Calculated properties

We ran PBE on a (11-20)-oriented surface of TaGe<sub>2</sub>Sb [R3m] (d<sub>slab</sub> = 5.5 Å) and found that its electron work function is 4.30 eV.
We ran PBEsol on a (11-20)-oriented surface of Ag-Al compound AgAl<sub>6</sub> [R-3] (d<sub>slab</sub> = 7.5 Å) and found that its electron work function is 4.20 eV.
We ran LDA on the (110) surface of Ti2GaAl [Pmmm] (6.9 Å film) and found that its electron work function is 4.52 eV.
When a neutral Sb vacancy in a sheet of BiSbSe3 (35-atom cell) is calculated with PBEsol, the electron work function is 5.66 eV.
We ran PBE on the (111) surface of MoCo3 [Pm-3m] (8.2 Å film) and found that its electron work function is 5.08 eV.
We ran AM05 on a (1 1 0)-oriented surface of HfTiGe<sub>2</sub>Si<sub>2</sub> [F222] (d<sub>slab</sub> = 8.7 Å) and found that its electron work function is 3.74 eV.
We ran PBEsol on a (1 0 0)-oriented surface of orthorhombic platinum monogermanide (d<sub>slab</sub> = 8.6 Å) and found that its electron work function is 4.87 eV.
When a sheet of VSeTe [P-3m1] (4 layers) is calculated with PBE+D3(BJ), the electron work function is 4.79 eV.
When a (0 1 0)-oriented surface of Bi<sub>4</sub>PO<sub>4</sub>Cl [C2/m] (d<sub>slab</sub> = 5.7 Å) is calculated with vdW-DF-C09 (remark: doubtful), the electron work function is 3.60 eV.
We ran PBE on a (0 0 1)-oriented surface of WMo<sub>2</sub>Si<sub>6</sub> (tungsten molybdenum silicide) [C222] (d<sub>slab</sub> = 6.6 Å) and found that its electron work function is 4.27 eV.
When a (11-20)-oriented surface of zirconium carbosulfide MAX phase [P6<sub>3</sub>/mmc] (d<sub>slab</sub> = 5.1 Å) is calculated with r2SCAN+rVV10, the electron work function is 3.40 eV.
We ran PBEsol on a (10-10)-oriented surface of Pt-Al compound Pt<sub>2</sub>Al<sub>3</sub> [P-3m1] (d<sub>slab</sub> = 7.3 Å) and found that its electron work function is 4.77 eV.
When a (1 0 0)-oriented surface of Co<sub>2</sub>ZrSi<sub>2</sub> (cobalt zirconium silicide) [I4/mmm] (d<sub>slab</sub> = 9.3 Å) is calculated with PBE, the electron work function is 4.25 eV.
We ran PBE on a 2D form of TiSnS<sub>4</sub> (titanium tin sulfide) (biaxially strained in-plane by -3%) and found that its electron work function is 6.16 eV.
When a (11-20)-oriented surface of TiMoCS [P-6m2] (d<sub>slab</sub> = 6.4 Å) is calculated with PBE, the electron work function is 4.62 eV.
When a (11-20)-oriented surface of omega-titanium (d<sub>slab</sub> = 9.0 Å) is calculated with PBEsol, the electron work function is 4.47 eV. Experimentally, Ti (P63/mmc) has a work function of 4.2 eV (photoelectric emission).
When Sb substituting for Se (3-fold site) in a sheet of Bi2Se3 (8.33% Sb) is calculated with WC (remark: doubtful), the electron work function is 5.54 eV.
We ran r2SCAN on a (11-20)-oriented surface of niobium phosphide [P-6m2] (d<sub>slab</sub> = 9.9 Å) and found that its electron work function is 4.02 eV.
When the (10-11) surface of BaGe3 [P63/mmc] (11.5 Å film) is calculated with PBEsol+D3(BJ), the electron work function is 3.62 eV.
When a (1 1 1)-oriented surface of L12 TiCo<sub>3</sub> [Pm-3m] (d<sub>slab</sub> = 8.2 Å) is calculated with r2SCAN (remark: doubtful), the electron work function is 4.98 eV.
When the (001) surface of TiB [Pnma] (9.1 Å film) is calculated with PBE, the electron work function is 3.68 eV.
When a sheet of TiSnSe4 [P2/m] (1 layer) is calculated with PBEsol, the electron work function is 5.69 eV.
When the (001) surface of B20 CoSi [P213] (11.1 Å film) is calculated with PBEsol, the electron work function is 4.49 eV. When CoSi (P213) is measured, the work function is 4.87 eV (polycrystal).
We ran PBE on the (100) surface of Ni2CuSn [Ama2] (8.5 Å film) and found that its electron work function is 4.66 eV.
We ran PBE on a (10-10)-oriented surface of Mg<sub>2</sub>CdO<sub>3</sub> (magnesium cadmium oxide) [P-3m1] (d<sub>slab</sub> = 10.8 Å) and found that its electron work function is 3.75 eV.
We ran r2SCAN on a (111) film of Ta (about 10 Å thick) and found that its electron work function is 3.84 eV.
We ran optB88-vdW on a 2D form of Ca<sub>2</sub>FeO<sub>3</sub>Cl [P4/nmm] (1-layer slab) and found that its electron work function is 4.99 eV.
We ran LDA on a (0 0 1)-oriented surface of rock-salt scandium nitride (d<sub>slab</sub> = 17.9 Å) and found that its electron work function is 3.89 eV.
We ran PBEsol on the (10-10) surface of BaMoS3 [P63/mmc] (17.3 Å film) and found that its electron work function is 3.70 eV.
When a (0 1 0)-oriented surface of VNbS<sub>4</sub> (vanadium niobium sulfide) [Cmmm] (d<sub>slab</sub> = 16.6 Å) is calculated with PBEsol, the electron work function is 5.44 eV.
When a (1 1 0)-oriented surface of HfNbCN [P4/mmm] (d<sub>slab</sub> = 11.2 Å) is calculated with PBE, the electron work function is 3.18 eV.
We ran PBE on a (1 0 0)-oriented surface of molybdenum diphosphide [C2/m] (d<sub>slab</sub> = 11.2 Å) and found that its electron work function is 4.64 eV.